Q: What does HSE06 give for the (O_{N}–Vac_{Al}) defect complex in w-AlN (charge -1, spin 1/2, about C1 symmetry, nucleus: N with 4 Al at 1.89 to 1.90 Å, 2.9 Å from the atom with the most spin)?
A: The ¹⁴N principal hyperfine coupling constant (smallest in magnitude) is 1.26 MHz, the ¹⁴N principal hyperfine coupling constant (middle by magnitude) is 1.26 MHz, the A(¹⁴N) principal value (largest in magnitude) is 8.37 MHz and the core polarisation term of the ¹⁴N isotropic HFCC is -2.21 MHz.

Task: estimate the HSE06 result for F on O's site next to interstitial H in Si2N2O (Cmc21) (charge -1, spin 1/2, about Cs symmetry, nucleus: N with 3 Si at 1.71 to 1.81 Å, 1.81 Å from the atom with the most spin, mean of 2 alike) (remark: this charge is never the stable one).
Answer: ¹⁴N principal hyperfine coupling constant (smallest in magnitude) 4.06 MHz, ¹⁴N principal hyperfine coupling constant (middle by magnitude) 4.20 MHz, A(¹⁴N) principal value (largest in magnitude) 7.46 MHz and core polarisation term of the ¹⁴N isotropic HFCC -0.80 MHz

Task: estimate the HSE06 result for the (Al_{Si}–Vac_{N}) defect complex in β-Si3N4 (charge -1, spin 1/2, on the N site with 3 Si at a mean 1.73 Å, about Cs symmetry, nucleus: N with 3 Si at 1.73 to 1.76 Å, 3.6 Å from the atom with the most spin, mean of 2 alike).
Answer: ¹⁴N principal hyperfine coupling constant (smallest in magnitude) 7.85 MHz, ¹⁴N principal hyperfine coupling constant (middle by magnitude) 7.99 MHz, A(¹⁴N) principal value (largest in magnitude) 10.3 MHz and core polarisation term of the ¹⁴N isotropic HFCC -0.45 MHz

Q: What does HSE06 give for the Sb_{Ga} defect in wurtzite GaN (P6_3mc, hexagonal) (charge +1, spin 1/2, about C3v symmetry, nucleus: N with 3 Ga at 1.96 Å and 1 Sb at 2.12 Å, with the most spin)?
A: The ¹⁴N principal hyperfine coupling constant (smallest in magnitude) is 78.4 MHz, the ¹⁴N principal hyperfine coupling constant (middle by magnitude) is 78.4 MHz, the A(¹⁴N) principal value (largest in magnitude) is 110 MHz and the core polarisation term of the ¹⁴N isotropic HFCC is -9.06 MHz.

Q: What does HSE06 give for O on N's site in h-BN (P63/mmc) (at the measured lattice, charge 0, spin 1/2, about Cs symmetry, nucleus: N with 3 B at 1.44 Å, 3.16 Å from the atom with the most spin)?
A: The ¹⁴N principal hyperfine coupling constant (smallest in magnitude) is 9.12 MHz, the ¹⁴N principal hyperfine coupling constant (middle by magnitude) is 9.12 MHz, the A(¹⁴N) principal value (largest in magnitude) is 13.8 MHz and the core polarisation term of the ¹⁴N isotropic HFCC is -1.17 MHz.

Task: estimate the HSE06 result for the N_{O} defect in beta-Ga2O3 (C2/m, monoclinic) (charge +2, spin 1/2, on the O site with 3 Ga at a mean 1.91 Å, about C1 symmetry, nucleus: N with 1 O at 1.35 Å and 2 Ga at 1.95 to 2.10 Å, part of the defect and with the most spin).
Answer: ¹⁴N principal hyperfine coupling constant (smallest in magnitude) -1.54 MHz, ¹⁴N principal hyperfine coupling constant (middle by magnitude) -4.10 MHz, A(¹⁴N) principal value (largest in magnitude) 106 MHz and core polarisation term of the ¹⁴N isotropic HFCC -36.3 MHz

Q: What does HSE06 give for the (F_{O}–N_{i}) defect complex in baddeleyite-type HfO2 (charge +1, spin 1/2, on the O site with 3 Hf at a mean 2.08 Å, about C1 symmetry, nucleus: N with 1 O at 1.39 Å and 4 Hf at 2.20 to 2.92 Å, part of the defect and with the most spin) (remark: this charge is never the stable one)?
A: The ¹⁴N principal hyperfine coupling constant (smallest in magnitude) is -11.5 MHz, the ¹⁴N principal hyperfine coupling constant (middle by magnitude) is -14.5 MHz, the A(¹⁴N) principal value (largest in magnitude) is 104 MHz and the core polarisation term of the ¹⁴N isotropic HFCC is -39.1 MHz.